Calculated properties

Calculations on tetragonal RbMnCl3 [P4/mbm] (UUD spin structure) with r2SCAN yield a net magnetic moment μ of 0.33 μB per atom.

With r2SCAN, we obtain for trigonal SrMn2Te3 [P-3m1] (remark: not the ground state) a net magnetic moment μ of 1.67 μB per atom.

Calculations on orthorhombic NbCo6Ti5 [Cmmm] (at p = 8 GPa) with PBEsol yield a net magnetic moment μ of 0.34 μB per atom.

With mBEEF, we obtain for trigonal VHf3S4Te4 [P3m1] (applied [11-20]–[0001] shear of +1.2%) a net magnetic moment μ of 0.10 μB per atom.

Calculations on tetragonal Sc2Ni9Ga [P4/mmm] with PBEsol yield a net magnetic moment μ of 0.12 μB per atom.

Calculations on orthorhombic LaBiFe2O6 [Pmn21] with HSE06 yield a net magnetic moment μ of 1.00 μB per atom.

Calculations on L12 FePt3 [Pm-3m] (-0.8% uniaxial strain along [111]) with PBEsol (remark: not the ground state) yield a net magnetic moment μ of 1.06 μB per atom. When unstrained FePt3 (disordered fcc, Fm-3m) is measured, the saturation moment per atom is 1 μB (disordered by cold working, low temperature).

With AM05+SOC, we obtain for tetragonal RuNiSi [P4/nmm] (with the lattice vectors of PtNiSi) a net magnetic moment μ of 0.25 μB per atom.

With TASK, we obtain for monoclinic Pt2Zr2MoWS12 [C2] a net magnetic moment μ of 0.10 μB per atom.

With PBEsol, we obtain for triclinic CrNi2S4 [P-1] (remark: not the ground state) a net magnetic moment μ of 0.00 μB per atom.

Calculations on tetragonal Mn6In2N [P4/mmm] with LDA yield a net magnetic moment μ of 2.00 μB per atom.

Calculations on triclinic C14H8Fe2N6O4S4 [P-1] (at p = 2 GPa) with HSE06+D3 yield a net magnetic moment μ of 0.05 μB per atom.

With r²SCAN+D3(BJ), we obtain for trigonal Ce2GeCl2 [P-3m1] (at p = 6 GPa) a net magnetic moment μ of 0.37 μB per atom.

With PBEsol, we obtain for MgVBr6 [R-3] (-3% biaxial strain in the (0001) plane) a net magnetic moment μ of 0.12 μB per atom.

Calculations on orthorhombic Co6Li2CdSi3 [Cmmm] (with the lattice vectors of Co6Zn2CdSi3) with HISS yield a net magnetic moment μ of 0.55 μB per atom.

With HISS, we obtain for cubic LaFeO3 a net magnetic moment μ of 1.00 μB per atom. When LaFeO3 (orthorhombic perovskite, Pnma) is measured, the saturation moment per atom is 0.0088 μB (single crystal, in a saturating field, weak ferromagnetic moment of canted antiferromagnet, bulk).

With r²SCAN+D3(BJ), we obtain for hexagonal CeHI2 [P63/mmc] a net magnetic moment μ of 0.25 μB per atom.

Calculations on tetragonal NpAsTe [P4/nmm] (uniaxially strained by +1% along [001]) with PBEsol yield a net magnetic moment μ of 1.20 μB per atom.

Calculations on MnHgBr2 [C2/m] with PBEsol yield a net magnetic moment μ of 0.00 μB per atom.

With EV93, we obtain for Zr2V2S7Se [Cm] (on the lattice of Zr2Sn2S7Se) a net magnetic moment μ of 0.17 μB per atom.

Calculations on tetragonal Co3Cu2Pd2Ni [P-4m2] (with the lattice vectors of Co3Pt2Pd2Ni) with r2SCAN yield a net magnetic moment μ of 0.88 μB per atom.

Calculations on hexagonal UPt2Sn [P63/mmc] with WC yield a net magnetic moment μ of 0.35 μB per atom.

With r2SCAN, we obtain for rhombohedral Y6IrS12 [R-3] a net magnetic moment μ of 0.13 μB per atom.

Calculations on orthorhombic MnB4 [Immm] (ferromagnetic alignment) with HSE06 yield a net magnetic moment μ of 0.14 μB per atom.